1. elemental silicon (Si) (Fd-3m, #227), Rh on Si's site at the Frank partial of interstitial type, Burgers vector 1/3⟨111⟩, line along ⟨110⟩, fault plane (111), core structure: 5/7 ring, with every atom fourfold, one defect per 15.4 Å of line: DFT-r2SCAN (remark: this method missed its lab check) binding energy to the dislocation (positive if they attract, Fermi level 0.16 eV above the valence band) 1.07 eV, binding energy to the dislocation (positive if they attract, Fermi level 0.42 eV above the valence band) 1.28 eV